Calculated properties

- SiH3SiH2(ads) → SiH3(ads) + SiH2(ads) on IrSi(011) with Si termination, axes b < a < c: harmonic transition-state theory on optB88-vdW//rev-vdW-DF2 (remark: the same calculation in rev-vdW-DF2 missed its lab check on barriers; further bonds break past the saddle) log10(k_rev/s⁻¹) at 300 °C, per site at unit coverages 0.5
- Ti(cyclo[CCHCHCHCH])Cp adsorbed on Si-terminated C49-TiSi2(021) (axes a < c < b): rev-vdW-DF2 (remark: this method missed its lab check) ΔE_f (vs. Ti(s), CH4(g), H2(g)) 8.07 eV
- gaseous GaH(OtBu), name: (tert-butoxo)hydridogallium: B2GP-PLYP-D3(BJ)//ωB97X-D3(BJ) (remark: not checked against measurements) vertical ionization energy 7.68 eV, adiabatic ionization energy 6.67 eV, vertical first electron affinity 0.93 eV, EA_ad 1.44 eV, vertical detachment energy of the anion 1.92 eV
- a single Ir adatom on Mo(110), with half a layer of O in threefold hollows (2×1), including any reaction with the surface: r2SCAN+rVV10 (remark: this method missed its lab check; it reacts with the surface, and a lower structure may well be missing) −E_ads, relative to the free atom (positive for stable adsorption) 5.81 eV
- ZrN in Fm-3m, Cl randomly substituted for N, 5.8 per 100 lattice sites, or 12% of the N sites, atoms at rest, averaged over directions: PBEsol + Kubo-Greenwood (remark: not checked against measurements) residual electrical resistivity 34.0 micro-ohm cm, residual resistivity per unit defect concentration 5.9 μΩ cm per % of sites
- a-InGaZnO4 model prepared by cooling at 270 K/ps, Zn atom (neighbours O at 1.93, 2.01 and 2.02 Å; H at 1.65 Å; nearest metal Zn at 2.98 Å; 1.65 Å from the defect) at an O vacancy holding one H (charge +1; as H on metal; the missing O was bonded to 1 In and 2 Zn; nearest metals Zn at 1.8 Å, In at 2.2 Å, Zn at 2.3 Å, In at 2.8 Å and Ga at 3.1 Å): LAK on r2SCAN geometries (remark: such values missed their lab check; a learned potential made the glass; includes a lasting rearrangement of the glass) ⁶⁷Zn NQCC (C_Q) -13.7 MHz, electric-field-gradient (EFG) asymmetry η 0.69
- O vacancy near the interface between amorphous Al2O3 and bixbyite In2O3(001), Al2O3 on top, 2.4 Å into the bixbyite In2O3 from interface 1: HSE06 (remark: one site in one model; one charge is only metastable; this method missed its lab check) position of the +2/+1 defect level above the bixbyite In2O3 valence band maximum 2.86 eV, position of the +2/0 defect level above the bixbyite In2O3 valence band maximum 2.77 eV, position of the +1/0 defect level above the bixbyite In2O3 valence band maximum 2.68 eV
- non-crystalline In–Ga–Zn oxide with [In]:[Ga]:[Zn] = 1:3:6, Zn atom (bonded to 4 O; 3.65 Å from the defect) at an O vacancy holding one H (charge +1; as H on metal; the missing O was bonded to 1 In and 2 Zn; nearest metals Zn at 1.9 Å, In at 2.1 Å, Zn at 2.4 Å, Zn at 3.0 Å and Zn at 3.0 Å): r2SCAN (remark: not checked against measurements; a learned potential made the glass; without the cell's charged background, about 0.2 eV higher per unit of positive charge; with the core hole its sign may differ) initial-state contribution to the Zn 1s binding energy shift from the average over Zn atoms in the defect-free film 0.22 eV, ΔE_B(Zn 1s, initial state) with respect to the same site in the defect-free cell 0.10 eV